Relaxed structures from a DFT study of O on N's site next to interstitial H in Si3N4 (P63/m)

They can include metastable forms and reference structures, such as a clean host or a free molecule. Learned potentials proposed many of the starting structures, and made any amorphous part.

A periodic cell (HN95OSi72, charge -4), relaxed in HSE06:
169
Lattice="0 -13.173 0 11.4082 -6.5865 0 -3.8027 6.5865 11.6245" pbc="T T T"
N 7.61 -8.849 0.636
N 9.107 -6.451 0.606
N 8.627 -15.349 0.721
Si 5.394 -14.687 0.728
Si 10.017 -14.329 0.734
N 5.198 -12.958 0.707
N 8.944 -11.267 0.722
N 1.392 -11.197 0.716
Si -0.202 -10.493 0.735
Si 7.385 -10.528 0.715
N 0.008 -8.772 0.737
N 4.835 -8.764 0.731
Si 9.313 -8.25 0.708
Si 6.287 -7.767 0.73
N 1.397 -6.355 0.748
N 5.157 -4.659 0.724
Si 3.593 -3.919 0.739
N 1.015 -2.165 0.707
N 3.813 -2.202 0.712
Si 2.392 -1.185 0.731
Si 1.589 -8.071 0.755
N 10.444 -17.602 2.182
Si 7.804 -15.928 2.175
N 6.25 -15.067 2.166
N 2.485 -13.385 2.179
N 9.994 -13.387 2.18
Si 5.161 -12.021 2.171
Si 2.204 -11.682 2.18
Si 9.844 -11.635 2.179
N 3.791 -10.967 2.177
N 6.57 -11.016 2.176
Si 4.023 -9.251 2.184
N 2.439 -8.535 2.192
H 8.847 -7.827 2.181
N 6.215 -6.831 2.181
Si 9.771 -6.071 2.183
Si 1.299 -5.326 2.186
Si 6.084 -5.073 2.181
N 2.784 -4.417 2.181
N 7.558 -4.369 2.178
N -0.054 -4.328 2.185
Si -0.249 -2.201 2.181
O -0.281 -0.402 2.182
N 8.628 -15.35 3.628
Si 5.393 -14.686 3.604
Si 10.017 -14.331 3.625
N 5.197 -12.957 3.633
N 8.945 -11.269 3.637
N 1.393 -11.195 3.644
Si -0.202 -10.494 3.63
Si 7.386 -10.527 3.637
N 0.008 -8.773 3.637
N 4.834 -8.761 3.637
Si 1.589 -8.073 3.631
Si 6.288 -7.765 3.632
N 1.398 -6.357 3.625
N 5.156 -4.66 3.636
Si 3.592 -3.92 3.622
N 3.812 -2.202 3.635
Si 2.39 -1.185 3.626
N 7.611 -8.849 3.721
Si 9.314 -8.249 3.653
N 1.016 -2.168 3.655
N 9.108 -6.451 3.76
Si 5.169 -12.016 5.081
Si 2.216 -11.66 5.088
N 3.8 -10.963 5.092
N 6.575 -11.018 5.101
Si 4.018 -9.249 5.078
N 2.433 -8.535 5.085
N -1.401 -6.797 5.088
N 6.209 -6.803 5.091
Si 1.371 -5.42 5.075
Si 9 -5.441 5.085
Si -1.591 -5.065 5.078
Si 6.02 -5.076 5.069
N -0.005 -4.399 5.109
N 2.783 -4.418 5.087
N 7.607 -4.396 5.12
Si 0.196 -2.665 5.061
Si 7.823 -2.688 5.065
N 6.239 -1.962 5.056
N 2.419 -0.2 5.093
N -1.013 2.206 5.101
N -1.387 -2.04 5.257
N 8.627 -15.35 6.53
N 5.197 -12.966 6.527
N 1.377 -11.198 6.545
N 8.964 -11.23 6.543
Si -0.21 -10.493 6.544
Si 7.394 -10.496 6.538
N 4.818 -8.752 6.539
Si 1.594 -8.097 6.537
Si -1.382 -7.743 6.534
Si 6.232 -7.739 6.54
N 1.409 -6.378 6.535
N 5.175 -4.627 6.534
Si 3.591 -3.914 6.527
N 3.805 -2.198 6.52
Si 5.394 -1.518 6.495
Si 2.416 -1.163 6.531
N 0.008 -8.776 6.551
N 7.598 -8.783 6.595
Si 9.194 -8.095 6.604
N 9.009 -6.367 6.582
N 1.029 -2.188 6.556
N 6.231 -1.96 7.926
Si 5.181 -12.015 7.981
N 3.8 -10.97 7.973
N 6.583 -10.99 7.992
Si 4.017 -9.258 7.991
N 2.433 -8.55 7.99
N -1.403 -6.796 7.991
N 6.194 -6.79 7.996
Si 1.375 -5.427 7.982
Si -1.596 -5.072 7.989
Si 6.011 -5.063 7.991
N -0.006 -4.389 7.997
N 2.783 -4.418 7.982
N 7.598 -4.381 8.006
Si 0.207 -2.666 7.996
Si 7.813 -2.663 7.99
N 2.388 -0.205 7.989
Si -2.428 1.167 8.013
Si 2.211 1.518 7.997
N -1.014 2.18 8.002
N -1.374 -1.96 8.06
Si 7.394 -10.489 9.447
N 0.008 -8.786 9.441
N 4.822 -8.76 9.442
Si 1.594 -8.108 9.447
N 1.399 -6.384 9.43
N -2.431 -4.62 9.441
N 5.162 -4.64 9.439
Si 3.59 -3.912 9.437
N 3.792 -2.199 9.385
Si 5.389 -1.512 9.381
Si 2.425 -1.157 9.445
N 5.205 0.216 9.41
N 1.377 1.963 9.45
N -2.773 4.403 9.431
N 7.611 -8.772 9.46
Si -1.384 -7.75 9.45
Si 6.225 -7.737 9.452
N 1.017 -2.173 9.455
Si -2.209 -1.502 9.487
N -2.397 0.219 9.468
Si -0.209 2.672 9.458
N 6.217 -2.039 10.729
Si 5.199 -12.029 10.905
N 3.806 -10.984 10.861
N 6.59 -10.965 10.89
Si 4.021 -9.276 10.909
N 2.437 -8.549 10.892
N -1.377 -6.788 10.889
N 6.2 -6.794 10.896
Si 1.366 -5.432 10.884
Si -1.588 -5.075 10.896
Si 6.014 -5.06 10.904
N -0.004 -4.38 10.883
N 2.773 -4.436 10.873
N 7.599 -4.394 10.887
Si 0.215 -2.664 10.913
Si 7.801 -2.662 10.926
N -1.369 -1.948 10.933
N 2.405 -0.217 10.895
Si -2.434 1.172 10.923
Si 2.219 1.509 10.917
N -1.018 2.172 10.899

A periodic cell (HN95OSi72, charge -3, net moment 1 μB), relaxed in HSE06:
169
Lattice="0 -13.173 0 11.4082 -6.5865 0 -3.8027 6.5865 11.6245" pbc="T T T"
O 10.458 -6.585 0.189
Si 11.162 -17.11 0.723
N 8.619 -15.366 0.734
Si 5.409 -14.704 0.721
Si 10.019 -14.344 0.726
N 5.224 -12.972 0.723
N 1.386 -11.176 0.723
N 8.964 -11.24 0.734
Si 7.422 -10.433 0.731
N 0.002 -8.781 0.746
N 4.811 -8.782 0.727
Si 1.584 -8.122 0.728
Si 6.236 -7.761 0.729
Si 9.279 -7.755 0.718
N 1.434 -6.39 0.73
N 5.177 -4.606 0.723
Si 3.6 -3.909 0.725
N 1.024 -2.218 0.714
N 3.802 -2.19 0.726
Si 2.396 -1.168 0.718
N 7.616 -8.752 0.765
Si 8.936 -5.576 2.017
N 10.368 -17.598 2.183
Si 7.819 -15.896 2.185
N 6.236 -15.14 2.181
N 2.38 -13.385 2.174
N 10 -13.387 2.184
Si 5.198 -12.016 2.173
Si 2.199 -11.656 2.171
Si 9.813 -11.657 2.173
N 3.801 -10.991 2.182
N 6.591 -10.994 2.176
Si 4.016 -9.273 2.179
N 2.43 -8.565 2.186
N 10.052 -8.56 2.182
N 6.13 -6.791 2.178
Si 1.383 -5.436 2.178
Si 6.004 -5.062 2.182
N 0.003 -4.407 2.184
N 2.786 -4.414 2.181
N 7.569 -4.405 2.241
Si 0.188 -2.674 2.169
N 8.618 -15.346 3.641
Si 5.399 -14.692 3.626
Si 10.025 -14.339 3.631
N 5.216 -12.965 3.63
N 1.373 -11.202 3.633
N 8.975 -11.214 3.632
Si -0.239 -10.52 3.61
Si 7.399 -10.479 3.62
N -0.002 -8.79 3.644
N 4.824 -8.77 3.634
N 7.608 -8.771 3.64
Si 1.585 -8.12 3.633
Si 9.203 -8.057 3.584
Si 6.231 -7.736 3.621
N 1.417 -6.388 3.636
N 5.157 -4.615 3.644
Si 3.585 -3.906 3.634
N 1.035 -2.2 3.63
N 3.803 -2.19 3.631
Si 2.414 -1.159 3.626
N 9.015 -6.359 3.69
Si 5.193 -12.015 5.084
Si 2.21 -11.649 5.08
N 3.805 -10.979 5.08
N 6.59 -10.986 5.076
Si 4.02 -9.264 5.085
N 2.43 -8.559 5.089
N -1.406 -6.795 5.088
N 6.179 -6.787 5.083
Si 1.379 -5.433 5.085
Si 8.988 -5.422 5.088
Si -1.595 -5.068 5.079
Si 6.011 -5.061 5.085
N -0.002 -4.396 5.085
N 2.776 -4.407 5.09
N 7.597 -4.382 5.122
Si 0.2 -2.672 5.072
Si 7.81 -2.674 5.089
N -1.375 -1.967 5.074
N 6.226 -1.966 5.083
N 2.385 -0.205 5.082
N -1.019 2.195 5.099
N 8.618 -15.342 6.544
N 5.228 -12.959 6.53
N 1.382 -11.195 6.539
N 8.98 -11.205 6.533
Si -0.206 -10.494 6.538
Si 7.399 -10.478 6.527
N 0.004 -8.775 6.548
N 4.823 -8.758 6.536
N 7.615 -8.765 6.521
Si 1.597 -8.11 6.544
Si 9.207 -8.089 6.519
Si -1.384 -7.744 6.542
Si 6.228 -7.735 6.533
N 1.418 -6.382 6.54
N 5.166 -4.621 6.539
Si 3.588 -3.905 6.542
N 1.017 -2.183 6.531
N 3.797 -2.189 6.525
Si 5.395 -1.513 6.544
Si 2.415 -1.154 6.538
N 9.024 -6.367 6.559
Si 5.226 -12.019 8.013
N 3.82 -10.985 7.972
N 6.594 -10.945 7.969
Si 4.027 -9.273 7.998
N 2.436 -8.561 7.992
N -1.411 -6.795 7.994
N 6.193 -6.79 7.986
Si 1.386 -5.434 7.997
Si -1.599 -5.069 7.992
Si 6.007 -5.065 7.994
N -0.002 -4.402 7.982
N 2.778 -4.404 7.993
N 7.603 -4.393 8.003
Si 0.208 -2.684 7.983
Si 7.797 -2.672 7.999
N -1.369 -1.968 7.979
N 6.208 -2.007 7.977
N 2.371 -0.204 7.988
Si -2.416 1.165 8.001
Si 2.227 1.525 7.996
N -1.013 2.188 7.995
Si 7.388 -10.46 9.441
N 0.005 -8.779 9.447
N 4.821 -8.758 9.442
N 7.622 -8.744 9.412
Si 6.22 -7.736 9.448
N 1.426 -6.385 9.447
N 5.153 -4.652 9.437
N -2.43 -4.608 9.436
N 1.007 -2.194 9.435
N 3.78 -2.18 9.418
Si -2.199 -1.509 9.435
N -2.361 0.214 9.448
N 5.35 0.207 9.396
N 1.386 1.978 9.44
Si -0.196 2.674 9.449
N -2.795 4.409 9.447
Si 1.609 -8.118 9.458
Si -1.393 -7.751 9.451
Si 3.592 -3.892 9.453
Si 5.397 -1.516 9.475
Si 2.402 -1.153 9.451
N 3.837 -11.051 10.874
N 6.56 -10.838 10.862
Si 4.047 -9.361 10.9
N 2.449 -8.58 10.9
N -1.406 -6.795 10.895
N 6.195 -6.791 10.902
Si 1.395 -5.426 10.901
Si -1.608 -5.069 10.898
Si 6.01 -5.048 10.903
N -0.003 -4.403 10.889
N 2.786 -4.395 10.904
N 7.619 -4.417 10.898
Si 0.209 -2.685 10.898
Si 7.752 -2.678 10.897
N 6.126 -2.188 10.866
N -1.375 -1.973 10.893
N 2.283 -0.221 10.896
Si -2.409 1.153 10.905
Si 2.252 1.514 10.9
N -1.007 2.173 10.897
Si 5.408 0.973 11.081
H 4.487 -0.322 11.351

A periodic cell (HN95OSi72, charge -2), relaxed in HSE06:
169
Lattice="0 -13.173 0 11.4082 -6.5865 0 -3.8027 6.5865 11.6245" pbc="T T T"
N 8.607 -15.326 0.722
Si 5.368 -14.703 0.717
Si 10.034 -14.338 0.736
N 5.205 -12.975 0.721
N 1.396 -11.187 0.736
N 8.981 -11.211 0.726
Si 7.397 -10.504 0.732
N -0.006 -8.796 0.729
N 4.81 -8.759 0.721
N 7.597 -8.786 0.73
Si 1.579 -8.118 0.722
Si 9.186 -8.094 0.722
Si 6.214 -7.741 0.729
N 1.406 -6.385 0.696
N 8.982 -6.381 0.716
N 5.159 -4.619 0.726
Si 3.57 -3.914 0.701
N 1.004 -2.17 0.72
N 3.776 -2.197 0.711
Si 2.405 -1.144 0.729
Si -0.215 -10.526 0.81
N 2.738 -4.399 2.149
N 10.419 -17.652 2.216
Si 7.786 -15.818 2.172
N 6.178 -15.169 2.16
N 2.383 -13.366 2.178
N 10.029 -13.387 2.18
Si 5.185 -12.029 2.181
Si 9.818 -11.674 2.181
Si 2.214 -11.623 2.21
N 3.826 -10.981 2.157
N 6.598 -11.022 2.179
Si 3.994 -9.264 2.177
N 2.41 -8.56 2.175
N 10.024 -8.552 2.172
N 6.163 -6.795 2.175
Si 1.36 -5.459 2.168
Si 8.992 -5.405 2.18
Si 5.994 -5.064 2.189
N -0.009 -4.394 2.173
N 7.581 -4.37 2.192
Si 0.202 -2.677 2.174
N 8.499 -15.19 3.589
Si 5.401 -14.71 3.645
Si 10.025 -14.375 3.637
N 5.229 -12.976 3.635
N 8.984 -11.215 3.63
Si 7.399 -10.524 3.634
N 4.813 -8.774 3.622
N 7.583 -8.814 3.629
Si 1.51 -8.196 3.646
Si 9.161 -8.114 3.612
Si 6.212 -7.757 3.621
N 1.389 -6.416 3.623
N 8.806 -6.433 3.575
N 5.072 -4.668 3.61
Si 3.534 -3.893 3.607
N 1.017 -2.176 3.623
N 3.787 -2.187 3.623
Si 2.414 -1.136 3.632
N 1.505 -11.096 3.658
N -0.062 -8.871 3.7
Si -0.275 -10.777 4.02
H -0.418 0.881 4.318
O 9.482 -4.038 4.621
Si 8.717 -5.438 4.977
Si 7.876 -2.788 5.038
Si 5.222 -12.031 5.094
Si 2.273 -11.63 5.09
N 3.874 -10.979 5.101
N 6.622 -11.014 5.098
Si 4.017 -9.263 5.086
N 2.441 -8.545 5.096
N -1.402 -6.797 5.091
N 6.123 -6.829 5.084
Si 1.364 -5.443 5.064
Si -1.592 -5.085 5.086
Si 5.821 -5.12 5.098
N -0.009 -4.388 5.078
N 2.741 -4.384 5.074
N 7.338 -4.439 5.148
Si 0.203 -2.67 5.072
N -1.384 -1.965 5.057
N 6.235 -2.002 5.083
N 2.414 -0.198 5.089
Si -0.022 -10.465 6.389
N 8.628 -15.361 6.522
N 5.245 -12.98 6.549
N 8.993 -11.193 6.54
Si 7.418 -10.484 6.544
N 4.831 -8.779 6.549
N 7.618 -8.762 6.53
Si 9.206 -8.062 6.502
Si -1.367 -7.756 6.539
Si 6.216 -7.751 6.543
N 1.44 -6.346 6.542
N 9.019 -6.331 6.453
Si 3.53 -3.896 6.548
N 1.016 -2.163 6.528
N 3.798 -2.193 6.543
Si 5.41 -1.541 6.519
Si 2.427 -1.141 6.537
N 1.55 -11.176 6.595
N 0.049 -8.715 6.631
Si 1.621 -8.071 6.551
N 5.056 -4.686 6.579
Si -2.37 1.2 7.921
N -0.948 2.178 7.904
Si 5.234 -12.024 7.999
N 3.87 -10.981 8.049
N 6.624 -10.99 8.001
Si 4.035 -9.265 8.006
N 2.467 -8.532 8.005
N -1.43 -6.786 7.996
N 6.201 -6.794 7.991
Si 1.363 -5.415 7.997
Si -1.601 -5.067 7.997
Si 6.009 -5.068 7.985
N -0.016 -4.377 7.991
N 2.737 -4.367 8.017
N 7.608 -4.391 7.978
Si 0.206 -2.661 7.979
Si 7.823 -2.675 7.967
N 6.225 -1.991 7.99
N -1.369 -1.93 7.962
N 2.42 -0.215 8.007
Si 2.287 1.514 8.032
N 7.618 -8.769 9.441
Si 1.593 -8.106 9.439
Si -1.379 -7.743 9.442
Si 6.236 -7.735 9.45
N 1.4 -6.376 9.444
N 5.172 -4.625 9.446
N 1.012 -2.167 9.439
Si -2.205 -1.493 9.421
Si 5.401 -1.524 9.441
N -2.378 0.231 9.392
Si -0.194 2.669 9.384
N -2.787 4.411 9.436
Si 7.406 -10.487 9.473
N 0.004 -8.781 9.452
N 4.837 -8.756 9.458
N -2.419 -4.603 9.455
Si 3.589 -3.909 9.452
N 3.807 -2.197 9.46
Si 2.425 -1.159 9.452
N 5.243 0.202 9.45
N 1.403 1.977 9.452
Si 5.198 -12.011 10.905
N 3.807 -10.975 10.91
N 6.601 -10.995 10.92
Si 4.013 -9.257 10.902
N 2.422 -8.557 10.894
N -1.417 -6.788 10.896
N 6.209 -6.791 10.902
Si 1.375 -5.431 10.9
Si -1.593 -5.059 10.913
Si 6.017 -5.07 10.898
N 0.002 -4.386 10.89
N 2.784 -4.415 10.904
N 7.606 -4.391 10.888
Si 0.202 -2.669 10.892
Si 7.814 -2.675 10.888
N -1.377 -1.956 10.879
N 6.226 -1.977 10.898
N 2.39 -0.205 10.9
Si -2.416 1.156 10.863
Si 2.213 1.525 10.91
N -1.012 2.173 10.855

A periodic cell (HN95OSi72, charge -1, net moment 1 μB), relaxed in HSE06:
169
Lattice="0 -13.173 0 11.4082 -6.5865 0 -3.8027 6.5865 11.6245" pbc="T T T"
N 8.621 -15.329 0.722
Si 5.387 -14.681 0.724
Si 10.018 -14.307 0.726
N 5.19 -12.956 0.741
N 1.381 -11.175 0.748
N 8.97 -11.209 0.731
Si 7.378 -10.518 0.733
Si -0.19 -10.433 0.742
N 4.808 -8.787 0.745
N 0.01 -8.733 0.734
Si 1.607 -8.082 0.727
Si 6.2 -7.757 0.743
N 1.426 -6.365 0.717
N 9.156 -6.447 0.734
N 5.204 -4.646 0.657
Si 3.637 -3.931 0.698
N 0.999 -2.159 0.723
N 3.803 -2.198 0.722
Si 2.422 -1.157 0.724
N 7.579 -8.806 0.752
Si 9.174 -8.183 0.755
Si 9.017 -5.435 2.133
Si 6.018 -5.072 2.116
N 7.624 -4.408 2.135
N 10.402 -17.556 2.177
Si 7.819 -15.861 2.164
N 6.235 -15.142 2.173
N 2.386 -13.38 2.179
N 9.996 -13.371 2.185
Si 5.171 -12.02 2.199
Si 2.205 -11.654 2.204
Si 9.819 -11.647 2.183
N 3.794 -10.982 2.206
N 6.581 -11.01 2.192
Si 4.006 -9.27 2.194
N 10.017 -8.631 2.202
N 2.429 -8.549 2.183
N 6.207 -6.8 2.184
Si 1.401 -5.425 2.172
N 0.011 -4.399 2.173
N 2.804 -4.412 2.161
Si 0.215 -2.685 2.18
N 8.625 -15.354 3.623
Si 5.397 -14.696 3.628
Si 10.025 -14.33 3.631
N 8.976 -11.208 3.635
Si -0.201 -10.498 3.645
Si 7.391 -10.5 3.641
N 0.002 -8.778 3.636
N 4.821 -8.765 3.64
N 7.604 -8.784 3.643
Si 1.593 -8.104 3.636
Si 9.197 -8.11 3.636
Si 6.224 -7.741 3.634
N 1.415 -6.38 3.623
N 9.039 -6.379 3.61
N 5.196 -4.615 3.599
Si 3.608 -3.916 3.612
N 1.019 -2.179 3.63
N 3.806 -2.197 3.624
Si 2.424 -1.156 3.632
N 5.211 -12.97 3.651
N 1.38 -11.205 3.662
Si 5.182 -12.022 5.114
Si 2.207 -11.656 5.142
N 3.805 -10.981 5.103
N 6.586 -10.996 5.096
Si 4.015 -9.266 5.096
N 2.431 -8.553 5.087
N -1.415 -6.796 5.086
N 6.204 -6.788 5.08
Si 1.384 -5.432 5.076
Si 9.003 -5.429 5.069
Si -1.594 -5.07 5.085
Si 6.022 -5.064 5.059
N -0.003 -4.398 5.072
N 2.791 -4.418 5.066
N 7.616 -4.391 5.071
Si 0.206 -2.683 5.08
Si 7.819 -2.674 5.078
N -1.375 -1.97 5.089
N 6.233 -1.972 5.079
N 2.396 -0.212 5.082
N -1.001 2.174 5.096
N 8.618 -15.341 6.534
N 8.983 -11.187 6.534
Si 7.396 -10.487 6.544
N 0.004 -8.783 6.542
N 7.607 -8.771 6.54
N 4.821 -8.743 6.54
Si 1.593 -8.108 6.542
Si 9.2 -8.099 6.539
Si -1.379 -7.745 6.541
Si 6.224 -7.731 6.537
N 1.401 -6.378 6.53
N 9.019 -6.376 6.529
N 5.176 -4.624 6.516
Si 3.594 -3.915 6.521
N 1.015 -2.2 6.526
N 3.803 -2.203 6.517
Si 5.392 -1.524 6.533
Si 2.412 -1.172 6.524
N 5.236 -12.967 6.572
N 1.404 -11.223 6.606
Si -0.171 -10.516 6.559
Si 5.217 -12.009 8.046
N 3.849 -10.963 8.004
N 6.611 -10.968 8.009
Si 4.016 -9.258 7.997
N 2.432 -8.535 7.997
N -1.438 -6.773 7.983
N 6.192 -6.782 7.988
Si 1.371 -5.424 7.981
Si 6.003 -5.059 7.979
Si -1.596 -5.049 7.99
N -0.005 -4.381 7.984
N 2.782 -4.416 7.975
N 7.595 -4.396 7.987
Si 0.216 -2.667 7.993
Si 7.815 -2.685 7.982
N -1.368 -1.954 7.992
N 6.211 -2.043 7.968
N 2.375 -0.253 7.968
Si -2.427 1.166 7.978
N -1.069 2.225 7.979
Si 2.269 1.474 8.164
Si 7.418 -10.431 9.446
N -0.039 -8.72 9.439
N 7.617 -8.73 9.442
Si 1.571 -8.086 9.439
Si -1.413 -7.7 9.447
Si 6.214 -7.721 9.445
N 1.388 -6.359 9.435
N -2.419 -4.587 9.449
N 5.16 -4.622 9.435
Si 3.573 -3.919 9.438
N 1.021 -2.179 9.449
N 3.784 -2.209 9.435
Si 5.378 -1.591 9.417
Si -2.195 -1.488 9.444
N 5.368 0.145 9.442
N -2.381 0.229 9.439
N 1.265 2.076 9.438
Si -0.288 2.747 9.438
N -2.812 4.434 9.445
N 4.818 -8.743 9.451
Si 2.425 -1.131 9.454
Si 2.285 1.486 10.717
H 7.495 -13.187 10.914
Si 6.172 -12.557 10.903
N 6.609 -10.892 10.905
O 3.679 -10.806 10.94
Si 3.988 -9.218 10.899
N 2.425 -8.467 10.891
N -1.404 -6.77 10.908
N 6.189 -6.776 10.898
Si 1.364 -5.431 10.901
Si 5.999 -5.055 10.893
Si -1.596 -5.046 10.912
N -0.006 -4.381 10.905
N 2.777 -4.423 10.898
N 7.592 -4.391 10.892
Si 0.213 -2.669 10.9
Si 7.803 -2.679 10.898
N 6.17 -2.067 10.9
N -1.369 -1.953 10.898
N 2.369 -0.246 10.934
Si -2.425 1.174 10.894
N -1.065 2.23 10.899

A periodic cell (HN95OSi72), relaxed in HSE06:
169
Lattice="0 -13.173 0 11.4082 -6.5865 0 -3.8027 6.5865 11.6245" pbc="T T T"
N 8.619 -15.359 0.717
Si 5.387 -14.68 0.73
Si 10.011 -14.317 0.724
N 5.197 -12.958 0.738
N 1.379 -11.184 0.73
N 8.971 -11.203 0.73
Si 7.379 -10.512 0.731
Si -0.192 -10.439 0.731
N 7.579 -8.795 0.735
N 0.006 -8.738 0.732
N 4.816 -8.749 0.724
Si 1.602 -8.086 0.727
Si 6.22 -7.73 0.722
N 1.426 -6.368 0.722
N 9.156 -6.449 0.729
N 5.168 -4.623 0.73
Si 3.589 -3.906 0.727
N 1.006 -2.168 0.724
N 3.798 -2.191 0.729
Si 2.418 -1.15 0.724
Si 9.182 -8.185 0.753
Si 9.018 -5.441 2.129
N 7.618 -4.412 2.131
N 10.398 -17.559 2.167
Si 7.818 -15.863 2.17
N 6.232 -15.148 2.176
N 2.388 -13.374 2.179
N 9.982 -13.377 2.18
Si 5.175 -12.016 2.193
Si 9.812 -11.651 2.183
Si 2.21 -11.648 2.182
N 3.8 -10.97 2.188
N 6.581 -11.003 2.189
Si 4.014 -9.255 2.181
N 10.019 -8.631 2.2
N 2.43 -8.549 2.179
N 6.207 -6.794 2.179
Si 1.387 -5.432 2.18
Si 6.02 -5.07 2.174
N 0.003 -4.403 2.178
N 2.782 -4.404 2.18
Si 0.215 -2.69 2.184
N 8.625 -15.36 3.625
Si 5.397 -14.694 3.631
Si 10.023 -14.33 3.63
N 5.209 -12.968 3.645
N 1.376 -11.2 3.636
N 8.976 -11.208 3.637
Si -0.21 -10.495 3.63
Si 7.392 -10.501 3.64
N 0.001 -8.779 3.632
N 4.822 -8.762 3.635
N 7.605 -8.784 3.639
Si 1.593 -8.106 3.634
Si 9.199 -8.113 3.636
Si 6.227 -7.744 3.634
N 1.413 -6.382 3.631
N 9.032 -6.383 3.606
N 5.183 -4.616 3.626
Si 3.596 -3.91 3.63
N 1.02 -2.176 3.633
N 3.805 -2.194 3.63
Si 2.423 -1.154 3.631
Si 5.187 -12.025 5.107
Si 2.213 -11.654 5.088
N 3.805 -10.982 5.1
N 6.585 -10.998 5.094
Si 4.015 -9.265 5.089
N 2.43 -8.559 5.086
N -1.414 -6.794 5.084
N 6.195 -6.795 5.086
Si 1.381 -5.433 5.083
Si 8.992 -5.436 5.065
Si -1.594 -5.068 5.087
Si 6.015 -5.07 5.081
N 0 -4.392 5.085
N 2.785 -4.412 5.081
N 7.608 -4.397 5.071
Si 0.212 -2.675 5.087
Si 7.818 -2.68 5.08
N -1.373 -1.971 5.089
N 6.234 -1.972 5.081
N 2.395 -0.206 5.086
N -1.015 2.174 5.081
N 8.626 -15.353 6.535
N 1.38 -11.202 6.542
N 8.979 -11.201 6.539
Si -0.208 -10.498 6.534
Si 7.394 -10.495 6.544
N 0.001 -8.781 6.536
N 4.821 -8.771 6.545
N 7.605 -8.779 6.541
Si 1.594 -8.109 6.539
Si 9.197 -8.104 6.538
Si -1.381 -7.742 6.538
Si 6.22 -7.744 6.541
N 1.406 -6.383 6.536
N 9.018 -6.38 6.527
N 5.175 -4.621 6.531
Si 3.592 -3.913 6.534
N 1.021 -2.173 6.54
N 3.804 -2.197 6.532
Si 5.398 -1.527 6.535
Si 2.425 -1.156 6.538
N 5.23 -12.97 6.567
Si 5.215 -12.028 8.043
N 3.815 -10.998 8.039
N 6.594 -10.972 8.006
Si 4.015 -9.276 8
N 2.429 -8.563 7.994
N -1.415 -6.789 7.991
N 6.18 -6.791 7.991
Si 1.373 -5.429 7.986
Si -1.593 -5.062 7.991
Si 6.01 -5.064 7.987
N -0.002 -4.384 7.988
N 2.78 -4.416 7.984
N 7.609 -4.404 7.988
Si 0.211 -2.668 7.993
Si 7.821 -2.691 7.985
N -1.373 -1.961 7.991
N 6.217 -2.044 7.97
N 2.405 -0.207 7.992
Si -2.416 1.154 7.981
Si 2.217 1.517 7.995
N -1.021 2.182 7.985
Si 7.413 -10.439 9.441
N -0.005 -8.778 9.439
N 7.611 -8.738 9.44
Si 1.585 -8.094 9.441
Si -1.385 -7.736 9.446
Si 6.208 -7.73 9.447
N 1.395 -6.372 9.438
N -2.425 -4.598 9.442
N 5.169 -4.616 9.44
Si 3.576 -3.925 9.442
N 1.013 -2.162 9.448
N 3.777 -2.208 9.437
Si 5.379 -1.599 9.417
Si -2.201 -1.499 9.443
Si 2.418 -1.144 9.45
N 5.353 0.137 9.443
N -2.377 0.22 9.441
N 1.365 1.964 9.439
Si -0.214 2.68 9.439
N -2.797 4.417 9.445
N 4.815 -8.772 9.453
H 7.5 -13.19 10.898
Si 6.175 -12.565 10.898
N 6.598 -10.897 10.899
O 3.641 -10.849 10.897
Si 3.987 -9.245 10.897
N 2.422 -8.499 10.898
N -1.385 -6.783 10.897
N 6.176 -6.783 10.898
Si 1.367 -5.433 10.901
Si -1.594 -5.057 10.898
Si 6.006 -5.058 10.897
N -0.003 -4.381 10.9
N 2.776 -4.422 10.899
N 7.604 -4.398 10.896
Si 0.207 -2.667 10.898
Si 7.809 -2.686 10.897
N 6.176 -2.071 10.898
N -1.375 -1.96 10.897
N 2.413 -0.18 10.898
Si -2.415 1.163 10.894
Si 2.199 1.54 10.897
N -1.021 2.19 10.895
